Computed values

According to r2SCAN, tetragonal Cl₂NaO₅Os₂ (I4/mmm) has an energy of formation of -1.12 eV per atom.